DFT results

Hg3CdI3Br5 (No. 25), neutral native mercury interstitial, 24-atom cell / PBE+D3(BJ) / maximum host-atom displacement 1.100 Å
AlScPAs (No. 31), neutral native phosphorus interstitial, 32-atom cell / DFT (PBEsol) / maximum host-atom displacement 0.665 Å
hexagonal lanthanum oxide, neutral interstitial fluorine atom, 30-atom cell / r2SCAN meta-GGA / maximum host-atom displacement 0.152 Å
Hf3NbO8 (hafnium niobium oxide) (No. 25), neutral interstitial hydrogen atom, 24-atom cell / DFT (PBE) / maximum host-atom displacement 0.618 Å
SnGe4SeTe4 (No. 8), neutral native tin interstitial, 30-atom cell / r2SCAN+rVV10 / maximum host-atom displacement 1.764 Å
Ga6As5Sb (No. 1), neutral interstitial copper atom, 24-atom cell / DFT (PBEsol) / maximum host-atom displacement 0.159 Å
VNbO4 (vanadium niobium oxide) (No. 113), neutral interstitial nitrogen atom, 24-atom cell / DFT (PBEsol) / maximum host-atom displacement 1.043 Å
intermetallic NiAl7 (No. 12), neutral interstitial carbon atom, 32-atom cell / DFT (PBEsol) / maximum host-atom displacement 0.105 Å
CdSnF6 (cadmium tin fluoride) (No. 148), neutral native tin interstitial, 32-atom cell / DFT (PBE) / maximum host-atom displacement 0.958 Å
RuFeCl6 (P-31m), neutral Fe interstitial, 24-atom cell / rev-vdW-DF2 / maximum host-atom displacement 0.178 Å
intermetallic Ta3WMo2 (No. 38), neutral tantalum-on-molybdenum antisite defect (14-fold site), 36-atom cell / r2SCAN meta-GGA / maximum host-atom displacement 0.038 Å
In4AlAsP4 (Cm), neutral Li interstitial, 30-atom cell / r2SCAN meta-GGA / maximum host-atom displacement 0.096 Å
Ge3Si3N8 (No. 6), neutral interstitial oxygen atom, 28-atom cell / DFT-LDA / maximum host-atom displacement 0.421 Å
wurtzite magnesium oxide (No. 186), neutral interstitial copper atom, 36-atom cell / r2SCAN meta-GGA / maximum host-atom displacement 0.152 Å
rock-salt NaF (Fm-3m), neutral F interstitial, 32-atom cell / DFT (PBEsol) / maximum host-atom displacement 0.882 Å
molybdenum tetraboride (No. 71), neutral native boron interstitial, 25-atom cell / DFT (PBEsol) / maximum host-atom displacement 0.787 Å
HfZr2TiO8 (hafnium zirconium titanium oxide) (No. 82), neutral native zirconium interstitial, 24-atom cell / DFT (PBEsol) / maximum host-atom displacement 0.271 Å
La2Ti2O7 (Cmc21), neutral O vacancy (site 3 of 7), 44-atom cell / DFT (PBEsol) / maximum host-atom displacement 0.395 Å
YSi2TaO8 (No. 119), neutral oxygen vacancy defect (site 1 of 2), 36-atom cell / DFT (PBEsol) / maximum host-atom displacement 0.175 Å
germanium (No. 164), neutral interstitial oxygen atom, under +1.5% of biaxial strain in the (0001) plane, 36-atom cell / DFT (PBEsol) / maximum host-atom displacement 0.419 Å
wurtzite aluminum nitride, neutral interstitial hydrogen atom, 36-atom cell / r2SCAN meta-GGA / maximum host-atom displacement 0.036 Å
wurtzite gallium nitride (No. 186), neutral interstitial hydrogen atom, under +2% of biaxial strain in the (0001) plane, 36-atom cell / DFT (PBEsol) / maximum host-atom displacement 0.684 Å
GeSi5 (No. 119), neutral native germanium interstitial, 30-atom cell / DFT (PBE) / maximum host-atom displacement 0.146 Å
trigonal selenium, neutral native selenium interstitial, 27-atom cell / PBE+D3(BJ) / maximum host-atom displacement 1.044 Å
intermetallic SrGa2Al2 (No. 44), neutral native gallium interstitial, 25-atom cell / DFT (PBEsol) / maximum host-atom displacement 1.143 Å
CsAuSe (cesium gold selenide) (No. 63), neutral native cesium interstitial, 24-atom cell / DFT (PBEsol) / maximum host-atom displacement 1.657 Å
YNbO4 (P2/c), neutral H interstitial, 24-atom cell / DFT (PBEsol) / maximum host-atom displacement 0.219 Å
tungsten trioxide (No. 63), neutral oxygen vacancy defect (next to 1 W), 32-atom cell / r2SCAN meta-GGA / maximum host-atom displacement 0.416 Å
Sc2Au2SnGe (P-4m2), neutral Sn interstitial, 24-atom cell / r2SCAN meta-GGA / maximum host-atom displacement 2.614 Å
ScNbSi4 (scandium niobium silicide) (No. 139), neutral interstitial carbon atom, 24-atom cell / DFT (PBEsol) / maximum host-atom displacement 0.585 Å
germanium nitride (No. 159), neutral native nitrogen interstitial, 28-atom cell / DFT (PBE) / maximum host-atom displacement 0.556 Å
SnSiO4 (No. 7), neutral oxygen vacancy defect (site 2 of 4), 24-atom cell / r2SCAN meta-GGA (remark: doubtful) / maximum host-atom displacement 0.814 Å